DFT results

| Compound | Case | Functional | Internuclear distance R(Ru–Al) of the additional bond between the two reactant fragments [Å] | Mayer bond index of the additional Ru–Al bond joining the two reactants | Internuclear distance R(Ru–H) of the additional bond between the two reactant fragments [Å] | Mayer bond index of the additional Ru–H bond joining the two reactants | Internuclear distance R(Cl–Al) of the additional bond between the two reactant fragments [Å] | Mayer bond index of the additional Cl–Al bond joining the two reactants |
|---|---|---|---|---|---|---|---|---|
| RuH2Cl2···AlH2Cl product complex formed by gas-phase ligand exchange between RuHCl3 and AlH3 | multiplicity = 1 | ωB97X-D3(BJ) | 2.63 | 0.41 | 1.59 | 0.70 | 2.18 | 0.79 |